Computed values

r2SCAN predicts that 4H-SiC:Cd (P63mc, 1.56% of C sites, [Cd] = 7.6×10²⁰ cm⁻³) (dopants: neutral and periodic, site: hexagonal, neighbors: 4 Si, lattice: undoped r2SCAN, site symmetry: 3m, SOC: off) (remark: not checked against measurements) has a calculated first moment of the majority-spin Cd p-derived in-gap band, measured from the VBM of 1.60 eV, a calculated lower band edge of the majority-spin Cd p defect band within the gap, above EV of 1.37 eV, a calculated maximum energy of the majority-spin Cd p-derived gap states above the VBM of 1.87 eV, a majority-spin Cd p gap-state occupancy of 100 % and a Cd weight of the majority-spin Cd p gap level of 29 %.